Q: What does r²SCAN give for interstitial B at the (211) twin boundary in θ-CuAl2 (1.36 solute atoms per nm²) (remark: not checked against measurements; may include another fault beside the boundary)?
A: The E_seg at the most stable site vs. the same site type in bulk CuAl₂ (negative if bound) is -0.62 eV.